Calculated properties

## SnPt$_2$Se$_6$ (C2/m), Cl$_\text{Se}$ (next to 3 Pt), 1-in-18 replacement
PBE+D3(BJ) results
remark: doubtful
density of states within about 0.4 eV of the Fermi energy: 0.188 states/eV per atom

## MgCu2-type NaAu$_2$, Pt$_\text{Au}$, 25% Pt substitution
r²SCAN results
density of states within about 0.4 eV of the Fermi energy: 0.267 states/eV per atom

## (111)-oriented fluorite-type cobalt disilicide surface (Fm$\bar{3}$m), 9.2 Å thick film
LDA results
average nearest-neighbor distance: 2.276 Å
film thickness measured between the outermost atomic centers: 7.481 Å
shortest interatomic distance: 2.257 Å

## (111)-oriented lanthanum hexaboride surface (Pm$\bar{3}$m), 4.8 Å thick film
GGA-PBEsol results
electron affinity χ: 3.9 eV

## ordered GaP$_{0.75}$As$_{0.25}$ (Cm)
GGA-PBEsol results
volume per atom: 21 Å^3/atom

## Cd$_3$SSe$_2$ (Cm)
LDA results
theoretical largest gap near E$_F$: 0.449 eV
theoretical occupied-unoccupied gap: 0.449 eV

## (001)-oriented tetragonal scheelite KO$_4$I surface, 9.7 Å thick film
GGA-PBE results
average nearest-neighbor distance: 1.978 Å
film thickness measured between the outermost atomic centers: 8.512 Å
shortest interatomic distance: 1.794 Å

## (11$\bar{2}$0)-oriented ordered Hg$_{0.5}$Zn$_{0.5}$S surface (R3m), 4.0 Å thick film
GGA-PBE results
surface energy γ: 0.2 J/m²